Computed values

- a single Ru adatom at an A step (with a square microfacet) of Ir(111): r2SCAN+rVV10 (remark: functionals disagree on its spin) closest Ir contact distance at the base of the step 2.52 Å, QTAIM charge at the foot of the step 0.35 e, absolute value of the Hirshfeld magnetic moment at the step's foot 1.84 Bohr magnetons